Simulation summary

low (α) cristobalite SiO2(101) with 4.9 Si-H per nm², surface Si atom (bonded to 3 O, and to O of the adsorbate; 0.1 Å below the adsorbate-free surface's top heavy atom) beside reacted O2 (turned into HO2 (with H from the slab, on Si)), coverage 0.61 per nm² / HSE06 ΔSCF on r2SCAN+rVV10 geometries (remark: its lab check passed, but had no case like this; other products may be lower) / EB(Si 2p3/2) (adsorbate-free surface E_vac = 0, calibrated to one experimental line): 108.38 eV / XPS chemical shift of Si 2p3/2 from the substrate component: 0.03 eV
bare AlN(10-10) surface, Si atom (in Cl3Si; bonded to 3 Cl, and to N of the surface) of the adsorbed product of the step Si2Cl6 → SiCl3* + SiCl3* (SiCl3 = trichlorosilyl), coverage 1.08 per nm² / HSE06 ΔSCF on r2SCAN+rVV10 geometries (remark: its lab check passed, but had no case like this; the product may have lower forms) / EB(Si 2p3/2) (adsorbate-free surface E_vac = 0, calibrated to one experimental line): 108.41 eV
Si(100)(2×1) with 0.5 ML NH2 and 0.5 ML H paired on each dimer, with NH2 confined to one side of the row, surface Si atom (bonded to H and 2 Si, and to C of the adsorbate; 1.6 Å below the adsorbate-free surface's top heavy atom) beside reacted CO2 (inserted into a surface Si-Si bond), coverage 0.85 per nm² / PBEsol ΔSCF on r2SCAN+rVV10 geometries (remark: other products may be lower) / EB(Si 2p3/2) (adsorbate-free surface E_vac = 0, calibrated to one experimental line): 103.93 eV / XPS chemical shift of Si 2p3/2 from the substrate component: 0.54 eV
bare (10-10)-oriented β-Si3N4 surface, surface Si atom (bonded to 3 N, and to O of the adsorbate; 0.2 Å above the adsorbate-free surface's top heavy atom) beside intact adsorbed MeOH, coverage 0.76 per nm² / r2SCAN ΔSCF on r2SCAN+rVV10 geometries (remark: its lab check passed, but had no case like this) / EB(Si 2p3/2) (adsorbate-free surface E_vac = 0, calibrated to one experimental line): 108.42 eV / XPS chemical shift of Si 2p3/2 from the substrate component: 1.03 eV / Si 2p3/2 BE shift from the substrate line (initial-state part only): 0.80 eV / final-state contribution to the Si 2p3/2 core-level shift relative to the substrate peak: 0.23 eV